Computed values

DFT-PBEsol gives AlSc4N5 (space group #87) a lattice parameter along the a axis of 6.947 Å, a lattice parameter c of 4.429 Å, a calculated density of 4.301 g/cm3, an average nearest-neighbour interatomic distance of 2.155 Å, a smallest first-neighbour distance of scandium of 2.182 Å and a distance from scandium to the furthest atom in its first coordination sphere of 2.264 Å.
DFT-PBEsol gives CrTiCN (space group #8) (biaxial ε∥ = +1.5%, (001) plane) a lattice parameter along the a axis of 5.138 Å, a unit-cell parameter b of 3.036 Å, a lattice parameter c of 5.014 Å, a calculated density of 5.703 g/cm3, an average nearest-neighbour interatomic distance of 2.068 Å and a smallest first-neighbour distance of nitrogen of 2.095 Å.
DFT-PBE predicts that Ba3HfZr2O9 (space group #65) has a lattice parameter along the a axis of 5.974 Å, a unit-cell parameter b of 17.92 Å, a lattice parameter c of 4.224 Å, a calculated density of 6.732 g/cm3, an average nearest-neighbour interatomic distance of 2.281 Å and a smallest first-neighbour distance of oxygen of 2.098 Å.
PBE+U gives Na6Ni5Ag2O10 (space group #8) a lattice parameter along the a axis of 8.372 Å, a unit-cell parameter b of 14.07 Å, a lattice parameter c of 5.801 Å and a β (conventional cell) of 111.1 °.
DFT-PBEsol predicts that YScAl2O6 (space group #121) has a lattice parameter along the a axis of 5.142 Å, a lattice parameter c of 7.297 Å, a calculated density of 4.885 g/cm3 and an average nearest-neighbour interatomic distance of 1.935 Å.
DFT-PBE gives BaFe4Sn2 (space group #140) a lattice parameter along the a axis of 8.358 Å and a lattice parameter c of 7.787 Å.
PBE+D3(BJ) predicts that HfPtSe3Te (space group #156) has a lattice parameter along the a axis of 3.791 Å, a lattice parameter c of 11.40 Å, a calculated density of 8.635 g/cm3, an average nearest-neighbour interatomic distance of 2.631 Å, a smallest first-neighbour distance of tellurium of 2.626 Å and a distance from tellurium to the furthest atom in its first coordination sphere of 2.626 Å.
rev-vdW-DF2 gives MnVN2Br2 (space group #187) a lattice parameter along the a axis of 3.315 Å, a lattice parameter c of 10.85 Å, a calculated density of 4.723 g/cm3, an average nearest-neighbour interatomic distance of 2.129 Å, a smallest first-neighbour distance of bromine of 2.605 Å and a distance from bromine to the furthest atom in its first coordination sphere of 2.605 Å.
DFT-r2SCAN predicts that SnGeSi2O8 (space group Pm) has a lattice parameter along the a axis of 4.355 Å, a unit-cell parameter b of 2.863 Å, a lattice parameter c of 8.863 Å, a calculated density of 5.643 g/cm3, an average nearest-neighbour interatomic distance of 1.829 Å and a β (conventional cell) of 90.11 °.
DFT-PBEsol predicts that Pb3STe2 (space group #139) has a lattice parameter along the a axis of 4.451 Å, a lattice parameter c of 18.76 Å, a calculated density of 8.122 g/cm3, an average nearest-neighbour interatomic distance of 3.036 Å, a smallest first-neighbour distance of tellurium of 3.159 Å and a distance from tellurium to the furthest atom in its first coordination sphere of 3.278 Å.
DFT-PBEsol gives HfVSe4 (space group #65) (under uniaxial strain of +2% in the [100] direction) a lattice parameter along the a axis of 8.821 Å, a unit-cell parameter b of 8.808 Å, a lattice parameter c of 3.535 Å, a calculated density of 6.595 g/cm3, an average nearest-neighbour interatomic distance of 2.497 Å and a smallest first-neighbour distance of hafnium of 2.572 Å.
DFT-PBE gives a 2D form of BiSb3Te6 a lattice parameter along the a axis of 4.338 Å, a unit-cell parameter b of 7.533 Å, an average nearest-neighbour interatomic distance of 3.044 Å and a distance between the outermost atomic planes of 7.474 Å.